Calculated properties

crystal	space group	case	method	remark	electron effective mass m* [m0]	experimental value
BN	P63/mmc, #194	+1% biaxial strain parallel to (0001)	GLLB-SC	-	0.72	-
Na2KS3	Amm2, #38	+1.5% uniaxial deformation along [100]	vdW-DF-cx	-	0.51	-
O3-NaCoO2	-	-	revPBE	-	1.19	-
ZnSe	R3m, #160	at the lattice parameters of ZnS	DFT (LDA)	-	0.12	unstrained ZnSe (F-43m): electron mass 0.16 m_e (298 K, density-of-states)
BaSrHf2O6	Cmmm	-	PBE+U	-	0.48	-
BaTi2SnO6	Fm-3m, #225	at the lattice parameters of PbTi2SnO6	DFT-PBEsol	-	0.58	-
Ga2SeS	P63mc, #186	-1.5% equibiaxial strain in (0001), other strain components zero	BLYP+D3(BJ)	doubtful	0.14	-
YAlN2	P3m1	-2.4% biaxial strain in the (0001) plane, other dimensions held	DFT-PBE	-	0.36	-
2H-WSe2	P63/mmc, #194	shear strain of +1.5% between the [1-100] and [0001] directions	DFT-PBEsol	doubtful	0.44	-
HfZrTi2O8	Pm, #6	+3% uniaxial deformation along [010]	WC	-	1.32	-
Ga4TeSe2S	P3m1, #156	-	r²SCAN+D3(BJ)	-	0.16	-
WS2	-	two-dimensional crystal, +0.5% in-plane biaxial strain	GFN1-xTB (tight binding)	-	0.38	-